[ωB97M-V//r²SCAN+rVV10] H-terminated Si(001)-(2×1) under +3.0% biaxial strain, reaction H* + H* → H2(g) (recombinative desorption) with one atom from each of two neighbouring top atoms that aren't dimerised (SiH-H and SiH-H), 2.51 nm² cell (remark: r2SCAN+rVV10 missed its lab check on barriers; a lower path may exist): E_act = 3.11 eV, reverse activation energy from the adsorbed products = 2.74 eV
[rev-vdW-DF2//r²SCAN+rVV10] bare Cu(111), reaction [C4H10N]* + Ru(EtCp)2 → EtCp* + [C4H10N]Ru(EtCp) (Ru(EtCp)2 = bis(ethylcyclopentadienyl)ruthenium) at a full inhibitor layer of butylamine (bound by BuNH2 → C4H10N* + ½ H2; 6.1 per nm²), less one molecule per cell,, 1.48 nm² cell (remark: not checked against measurements; the reference layer relaxed to a lower form): overall reaction energy, separated reactants to separated products = 2.75 eV
[B2GP-PLYP-D3(BJ)//ωB97X-D3(BJ)] the gas-phase dissociative ionization e⁻ + TiF3(OH) → TiF2(OH) + F⁺ + 2 e⁻ (remark: not checked against measurements): thermochemical threshold at 0 K = 23.10 eV
[PBEsol ΔSCF on r²SCAN+rVV10 geometries] bare α-Al2O3(0001), C atom (bonded to H, 2 C and Pt, and to Al of the surface) of intact adsorbed Pt(MeCp)Me3, coverage 0.73 per nm² (remark: its lab check passed, but had no case like this): carbon 1s ionisation energy referred to the adsorbate-free surface's vacuum level after calibration against a single measured line = 290.21 eV
[LAK on r²SCAN geometries] amorphous InGaZnO4 of low density (5.24 g/cm³), O atom (bonded to 2 In, 1 Ga and 1 Zn at 1.89 to 2.21 Å), defect-free, quenched sample 1 (remark: such values missed their lab check; a learned potential made the glass): C_Q(¹⁷O) = 2.10 MHz
[ωB97M-V//ωB97X-D3(BJ)] reaction ClOF(g) → ClF(g) + O(g) (remark: not checked against measurements): D_0 = 1.67 eV
[RPBE//rev-vdW-DF2] decomposition of the PO adsorbate to O and P adatoms on ruthenium (0001) (remark: not checked against measurements): reaction energy relative to isolated adsorbed species, without coadsorbate interactions = -0.45 eV
[ωB97M(2) with measured sublimation enthalpies and rev-vdW-DF2's formation energy of the solid] the reaction Co(CO)4(g) + 2 SiHCl3(g) + 2 H2(g) → CoSi2(s) + 4 CO(g) + 6 HCl(g) (remark: the same calculation in ωB97M-V missed its lab check): ΔH_rxn(298 K) = 5.95 eV
[r²SCAN molecular dynamics] bare W(100) surface, one impact of a neutral 8 eV He atom, incident along the normal, on a line that passes 0.46 Å from W at the top and 1.80 Å from W 1.5 Å below the top, slab at 0 K, at the moment of the greatest force on the projectile (remark: one trajectory, not a mean): F_projectile = 33.1 eV/Å, projectile–W nearest-neighbor distance = 1.25 angstrom, projectile position along the inward surface normal, with the highest host atom as zero = -1.14 angstrom, projectile KE = 0.82 eV
[r²SCAN-D4/SMD//B3LYP-D4] H₃PO₄-promoted aqueous hydrolysis of the Si–H bond in a Si(SiH₃)₃-H cluster representing silicon, 3 further explicit waters, etchant at 1 mol/L, direct path with no adduct (remark: this method missed its lab check): G(reactant complex) − G(separated reactants) at 25 °C = 27.4 kJ mol⁻¹, Gibbs free energy of activation for Si–O bond formation, Si–H bond cleavage and 4 H transfers at 25 °C relative to the separated reactants = 133.2 kJ mol⁻¹, Gibbs free energy of the product complex relative to the separated reactants at 25 °C = -13.3 kJ mol⁻¹
[r²SCAN-D4//ωB97X-D3(BJ)] dissociative ionization of gas-phase CH₂FCHF₂ by electron impact to give CHF₂CHF⁺ + H + 2e⁻, parent molecule: 1,1,2-trifluoroethane: thermochemical threshold at 0 K = 13.44 eV
[scalar-relativistic CCSD(T)] isolated neutral Zr–Pb atom pair, lowest electronic state found, relative to the separate atoms (remark: not checked against measurements): potential energy of interaction with the atoms 0.5 Å apart = 3800.1 eV, potential energy of interaction with the atoms 0.6 Å apart = 2097.8 eV, potential energy of interaction with the atoms 0.7 Å apart = 1235.0 eV, potential energy of interaction with the atoms 0.8 Å apart = 743.3 eV, potential energy of interaction with the atoms 0.9 Å apart = 457.3 eV, potential energy of interaction with the atoms 1 Å apart = 290.5 eV
[r²SCAN-D4//ωB97X-D3(BJ)] gaseous Rh(PMe3)⁻, singlet, anion of: (trimethylphosphine)rhodium (remark: more diffuse functions might bind the anion more; the ion is at best metastable): electronic energy of the triplet state with respect to the singlet state = 0.33 eV
[r2SCAN meta-GGA] silicon segregated at the Mo(110)∥TiN(001) coincidence interface, one solute atom per 0.84 nm², matched at 12:10 surface cells, rotated by 26.2°, TiN strained by -1.9% and -4.1% (remark: this method missed its lab check; an idealized interface, with no sites tried inside the TiN; the fracture surfaces are metastable): Rice-Wang change in work of separation per solute atom, solute on the Mo fracture surface (negative if embrittling) = -0.99 eV, areal change in interface separation energy caused by the solute, solute left on the Mo surface = -0.19 J/m2
[r2SCAN meta-GGA] trigonal Al3 Pd2 (P-3m1), V_Al (remark: not checked against measurements): in-plane migration volume ΔV_m (basal plane) = 2.0 Å^3, in-plane attempt frequency ν* (Vineyard), basal plane = 13 THz, absolute value of the imaginary vibrational frequency at the transition state for diffusion within the basal plane = 3.7 THz
[HISS] an O vacancy near the interface of amorphous La2O3 on amorphous HfO2, 0.5 Å into the amorphous La2O3 from interface 1, total charge +1, reaction: H in the O vacancy → the vacancy + H on a nearby anion (remark: one path at one site in one model; not checked against measurements): forward reaction barrier = 3.30 eV, reverse energy barrier = 0.57 eV, reaction energy = 2.73 eV